[ωB97X-D3(BJ)] gaseous Ga(iPr)3⁺, doublet, cation of: triisopropylgallium: minimum Ga–C distance between central atom and ligand = 1.953 Å, max. central atom-ligand distance d(Ga-C) = 2.276 Å, minimum C-Ga-C angle = 104 degrees, θ_max(C–Ga–C) = 150 degrees
[ωB97X-D3(BJ)] gaseous GaMe3(PH3)⁺, doublet, cation of: trimethyl(phosphine)gallium: minimum Ga–C distance between central atom and ligand = 1.943 Å, max. central atom-ligand distance d(Ga-C) = 2.406 Å, Ga–P separation = 2.506 Å, minimum C-Ga-C angle = 99 degrees, θ_max(C–Ga–C) = 143 degrees, smallest angle between Ga–C and Ga–P bonds at the same Ga atom = 95 degrees
[ωB97X-D3(BJ)] gaseous GaMe2(tBu), name: (tert-butyl)dimethylgallium: minimum Ga–C distance between central atom and ligand = 1.973 Å, max. central atom-ligand distance d(Ga-C) = 1.990 Å, minimum C-Ga-C angle = 118 degrees, θ_max(C–Ga–C) = 121 degrees
[ωB97X-D3(BJ)] gaseous GaMe2(OiPr)⁻, doublet, anion of: isopropoxodimethylgallium: minimum Ga–C distance between central atom and ligand = 2.021 Å, max. central atom-ligand distance d(Ga-C) = 2.035 Å, Ga–O separation = 1.897 Å, angle between two Ga–C bonds = 114 degrees, smallest angle between Ga–C and Ga–O bonds at the same Ga atom = 105 degrees, θ_max(C–Ga–O) = 108 degrees
[ωB97X-D3(BJ)] gaseous Ga(allyl)3⁻, doublet, anion of: tris(allyl)gallium: minimum Ga–C distance between central atom and ligand = 2.052 Å, max. central atom-ligand distance d(Ga-C) = 3.863 Å, smallest allyl-Ga-allyl angle = 84 degrees, largest allyl-Ga-allyl angle = 114 degrees
[PBE0-D3(BJ)] gaseous GaMe2(OMe): d_min(Ga-C), central atom to ligand = 1.943 Å, longest Ga-C bond length, centre to ligand = 1.953 Å, Ga-O bond length (central atom to ligand) = 1.790 Å, IAO charge on the central Ga = 1.04 e, atoms-in-molecules (AIM) charge of the central Ga atom = 1.47 e
[ωB97X-D3(BJ)] gaseous Ga(MeCp)Me2⁺, doublet, cation of: dimethyl(methylcyclopentadienyl)gallium: minimum Ga–C distance between central atom and ligand = 1.934 Å, max. central atom-ligand distance d(Ga-C) = 3.523 Å, angle between two Ga–C bonds = 142 degrees, smallest C-Ga-MeCp angle = 90 degrees, largest C-Ga-MeCp angle = 127 degrees
[ωB97X-D3(BJ)] gaseous GaMe2(vinyl)⁺, doublet, cation of: dimethyl(vinyl)gallium: minimum Ga–C distance between central atom and ligand = 1.902 Å, max. central atom-ligand distance d(Ga-C) = 2.336 Å, minimum C-Ga-C angle = 102 degrees, θ_max(C–Ga–C) = 156 degrees